Simulation summary

Co3Rh in P-6m2, No. 187
functional: CHGNet 0.3.0 (machine-learned potential)
volume: 12.0 Å³ per atom

AlGa6InN8 in Cm, No. 8, uniaxially strained by -3% along [100]
functional: PBEsol
longest distance from Ga to its first shell of neighbours: 1.996 Å
mean transverse strain: 0.750 %

N2TaTi in P4/mmm, No. 123
functional: PBE
formation energy: -1.34 eV per atom

CuRb5Se3 in P-62m, No. 189, +3% equibiaxial strain in (11-20)
functional: PBE
lowest optical phonon at the zone centre (negative if imaginary): 27.65 cm⁻¹

MnFePd3Ni3 in Amm2
functional: r2SCAN
density of states within about 0.2 eV of the Fermi level: 0.518 states/eV per atom
spin polarisation near the Fermi level: -50.70 %
largest spin moment on one atom: 3.899 μB

CdHgSe3Zn in P3m1, No. 156
functional: r2SCAN
elastic constant C33: 96.95 GPa
elastic constant C44: 15.08 GPa
Poisson's ratio (Hill average): 0.354
longitudinal speed of sound in a polycrystal: 3.493 km/s
transverse speed of sound in a polycrystal: 1.660 km/s
elastic Debye temperature: 185.4 K

Ge3Sn2SiN8 in Pm, +3% uniaxial strain along [100], other dimensions held
functional: PBEsol
electron effective mass: 0.21 electron masses

Br2OSr2 in Cmmm, No. 65
functional: PBEsol
remark: without LO-TO splitting
highest zone-center phonon: 397 cm⁻¹

La2HfN2S2 in P-6m2
functional: HSE06
calculated band gap: 0.92 eV

NbO8TaV2 in C2/m, No. 12
functional: LDA
magnetic moment: 0.30 μB per atom

alpha-molybdenum ditelluride, P = 1 GPa
functional: LDA (VWN)
hole mass (harmonic mean over directions): 1.457 m_e

CNaPTi2 in P4mm, No. 99
functional: rSCAN
volume: 19.1 Å³ per atom

GeO2 in Pnma
functional: PBE
density: 4.410 g/cm³
mean distance to the nearest neighbour: 1.797 Å
lattice constant a: 5.081 Å
lattice constant b: 3.791 Å
lattice constant c: 8.181 Å
mean distance from the Ge site to its 5 nearest neighbours: 1.864 Å
expt.: GeO2 (rutile, P42/mnm): density 6.28 g/cm³ (298 K)

BiInO2Te in I4mm, No. 107
functional: LDA
volume: 18.3 Å³ per atom

ordered PtGe0.5Si0.5 in Pmc2_1, No. 26, uniaxially strained by +0.8% along [100]
functional: PET-MAD-S 1.6 (machine-learned potential)
volume: 15.8 Å³ per atom

BrPbS2Sb in C2/m, No. 12, uniaxially strained by +2% along [100]
functional: PBEsol
lattice constant a: 13.97 Å
lattice constant b: 3.958 Å
lattice constant c: 10.05 Å
density: 5.651 g/cm³
mean distance to the nearest neighbour: 2.717 Å
shortest distance from Pb to its first shell of neighbours: 2.909 Å